Simulation summary

CH3CH2OH(ads) → CH2CH2OH(ads) + H(ads) on Ir(111) at a PF3 precoverage of 2.9 nm⁻² (slab area 1.03 × 10⁻¹⁴ cm² per cell) was studied in harmonic transition-state theory on r2SCAN+rVV10//rev-vdW-DF2 (remark: the same calculation in rev-vdW-DF2 missed its lab check on clean surfaces' barriers), where its log10 k_fwd (s⁻¹) at 200 °C equals 6.8, its log10 k_fwd (s⁻¹) at 300 °C equals 7.6, its log10 k_fwd (s⁻¹) at 400 °C equals 8.2 and its base-10 logarithm of the per-site reverse rate constant in s⁻¹ at 300 °C and unit coverages equals 5.6.
*SiHF2 → *SiF2 + *H over Rh(100) was studied in harmonic transition-state theory on optB88-vdW//rev-vdW-DF2 (remark: the same calculation in rev-vdW-DF2 missed its lab check on barriers; no saddle was found on the path), where its log10 k_fwd (s⁻¹) at 200 °C equals 13.0, its log10 k_fwd (s⁻¹) at 300 °C equals 13.1, its log10 k_fwd (s⁻¹) at 400 °C equals 13.1 and its base-10 logarithm of the per-site reverse rate constant in s⁻¹ at 300 °C and unit coverages equals 4.4.
the reaction CH3CH(CH3)OH* → CH3CH(CH2)OH* + H* on Mo(110) precovered with 5.3 I per nm² (1.12 nm² cell) was studied in harmonic transition-state theory on RPBE//rev-vdW-DF2 (remark: the barrier may be too high, as the path starts above the reactants' lowest state; may be too fast, as any rise to the separated fragments isn't counted; the reactant is unbound in this method, so this means little), where its log10 k_fwd (s⁻¹) at 200 °C equals -2.2, its log10 k_fwd (s⁻¹) at 300 °C equals 0.3 and its log10 k_fwd (s⁻¹) at 400 °C equals 2.0.
the reaction Ru(CH2CHCH2)2(cod)* → Ru(cyclo[CCH2CH2CHCHCH2CH2CH])(CH2CHCH2)2* + H* on Ru(0001) precovered with 1.9 CH2CHCH2 per nm² (1.59 nm² cell, cod: 1,5-cyclooctadiene) was studied in harmonic transition-state theory on rev-vdW-DF2 (remark: this method missed its lab check on clean surfaces' barriers; the barrier may be too high, as the path starts above the reactants' lowest state; may be too fast, as any rise to the separated fragments isn't counted), where its log10 k_fwd (s⁻¹) at 200 °C equals 0.7, its log10 k_fwd (s⁻¹) at 300 °C equals 2.9 and its log10 k_fwd (s⁻¹) at 400 °C equals 4.4.